DFT results

Cu [Fm-3m], cleavage through a sheet of interstitial O in the (111) plane, 4.52 O per nm² or 1 per 4 primitive cells of the plane, neutral cell, cut between atomic planes 2.06 Å apart; r2SCAN; rigid separation energy (at a rigid opening of 0.25 Å) 0.191 J/m²; rigid separation energy (at a rigid opening of 0.45 Å) 0.483 J/m²; rigid separation energy (at a rigid opening of 0.49 Å) 0.546 J/m²; rigid separation energy (at a rigid opening of 0.65 Å) 0.791 J/m²; rigid separation energy (at a rigid opening of 0.9 Å) 1.131 J/m²; rigid separation energy (at a rigid opening of 1.4 Å) 1.604 J/m²